Calculated properties

monoclinic W2Re3O2N8H5 (Cm, No. 8), (010) face by r2SCAN+rVV10 => E_vac − E_VBM 4.40 eV
triclinic PtIn14Ge6S28 (P-1, No. 2), (010) face by r2SCAN => E_vac − E_VBM 5.32 eV
tetragonal Na2NbSi4O11 (I4/m, No. 87), (100) face by r2SCAN => E_vac − E_VBM 5.69 eV
LiSrAl2N3 (P63/mmc), (11-22) surface by r2SCAN => E_vac − E_VBM 1.74 eV
tetragonal HfOSe (P4/nmm, No. 129), (001) face by r2SCAN+rVV10 => E_vac − E_VBM 6.62 eV
cubic SrSnTe2 (Fd-3m, No. 227), (100) face by r2SCAN => E_vac − E_VBM 4.48 eV
cubic Hg7SnAs4I6 (P213, No. 198), (100) face by r2SCAN+rVV10 => E_vac − E_VBM 5.85 eV
orthorhombic Mg2CdF6 (Pbcn, No. 60), (311) face by r2SCAN+rVV10 => E_vac − E_VBM 8.51 eV
Sr3GeO (Pnma), (100) surface by r2SCAN => E_vac − E_VBM 1.88 eV
red lead (Pb3O4), (110) face by r2SCAN => E_vac − E_VBM 5.22 eV
ZrCuSiAs-type LaZnAsO (P4/nmm, No. 129), (102) face by r2SCAN+rVV10 => E_vac − E_VBM 3.79 eV
hibonite (CA6), (10-10) face by r2SCAN => E_vac − E_VBM 5.75 eV
trigonal gallium vanadate (P3121, No. 152), (01-12) face by r2SCAN+U => E_vac − E_VBM 8.25 eV
tetragonal Cs2CuPdI5 (P4/mmm, No. 123), (101) face by r2SCAN => E_vac − E_VBM 4.95 eV
pyrochlore Lu2Ge2O7 (Fd-3m), (110) surface by r2SCAN => E_vac − E_VBM 6.16 eV
orthorhombic CsNaF2 (Pnma, No. 62), (001) face by r2SCAN+rVV10 => E_vac − E_VBM 6.49 eV
monoclinic AgSbSiO5 (C2/c, No. 15), (100) face by r2SCAN => E_vac − E_VBM 5.84 eV
tetragonal CaCdO2 (P4/mmm, No. 123), (110) face by r2SCAN => E_vac − E_VBM 4.20 eV
orthorhombic Th2ZrO6 (Immm, No. 71), (110) face by r2SCAN => E_vac − E_VBM 6.20 eV
monoclinic Al2Si2O7 (P21/c, No. 14), (10-1) face by r2SCAN => E_vac − E_VBM 7.90 eV
tetragonal ThSiS4 (I41/acd, No. 142), (101) face by r2SCAN => E_vac − E_VBM 6.32 eV
monoclinic silver antimonate (C2/m, No. 12), (001) face by r2SCAN => E_vac − E_VBM 5.58 eV
tetragonal Cd2(SO4)S (I-42d, No. 122), (110) face by r2SCAN => E_vac − E_VBM 7.52 eV
cubic K3LuF6 (Ia-3, No. 206), (111) face by r2SCAN => E_vac − E_VBM 6.81 eV